DFT results

| Crystal | Symmetry | Functional | Result |
|---|---|---|---|
| Ba2Ti13O22 | P21 | r2SCAN+U | E_form -3.22 eV atom⁻¹ |
| Ba-Sr-Cu compound BaSr3Cu | Pm-3m | r²SCAN | unscreened Drude plasma frequency ħω_p 2.45 eV; lowest bulk plasmon energy 6.87 eV; localised surface plasmon Q factor (−ε1/ε2) for 633 nm light 0.86; fraction of incident sunlight absorbed by an opaque specimen 38 %; visible light transmittance of a 10 nm film 55 %; mean imaginary dielectric constant ε₂ due to interband transitions at wavelengths of 800 to 2500 nm 28 |
| Sc6Al2N | Fm-3m | r²SCAN | E_form -0.75 eV atom⁻¹ |
| C9H3FMn2O6 | C2/c | r2SCAN+rVV10 | electron effective mass m* 4.70 m₀ |
| Rb5TcO4F2 | Amm2 | r²SCAN | mean Rb Bader volume 26.5 Å^3; mean Tc Bader volume 13.9 Å^3; mean O Bader volume 19.2 Å^3; mean F Bader volume 18.6 Å^3 |
| Ca3Si9B36C | R3m | r²SCAN | electron effective mass m* 0.64 m₀ |
| La-Cu-In compound La4Cu2In5 | P2/m | r²SCAN | imaginary part of the interband dielectric function at 0.5 eV 73; imaginary part of the interband dielectric function at 0.75 eV 47; imaginary part of the interband dielectric function at 1 eV 31; imaginary part of the interband dielectric function at 1.25 eV 25; imaginary part of the interband dielectric function at 1.5 eV 25; imaginary part of the interband dielectric function at 2 eV 18 |
| SrCaMgAsP | Cmc2_1 | r2SCAN+rVV10 | avg. Bader charge (Sr) 1.45 e; avg. Bader charge (Ca) 1.39 e; avg. Bader charge (Mg) 1.57 e; avg. Bader charge (As) -2.20 e; avg. Bader charge (P) -2.20 e |
| Hf-Mn-Ru compound HfMnRu2 | P4/mmm | r²SCAN | net magnetization 0.85 Bohr magnetons per atom |
| Fe2ZrGe | Fm-3m | r²SCAN | unscreened Drude plasma frequency ħω_p 2.66 eV; lowest bulk plasmon energy 19.06 eV; fraction of incident sunlight absorbed by an opaque specimen 49 %; visible light transmittance of a 10 nm film 31 %; mean imaginary dielectric constant ε₂ due to interband transitions at wavelengths of 800 to 2500 nm 30 |
| KIO3 (potassium iodate) | R3c | r²SCAN | avg. Bader charge (K) 0.89 e; avg. Bader charge (I) 2.67 e; avg. Bader charge (O) -1.19 e |
| iron ruthenium germanide Fe2RuGe | Pmmm | r²SCAN | Vzz at the Ru nucleus -4.89 ×10²¹ V/m²; (Vxx − Vyy)/Vzz at the Ru site 0.66; absolute value of eQV_zz/h at the ruthenium nucleus 54.4 MHz; highest-frequency Ru NQR line 15.2 MHz; Vzz at the Ge nucleus -6.88 ×10²¹ V/m²; (Vxx − Vyy)/Vzz at the Ge site 0.30 |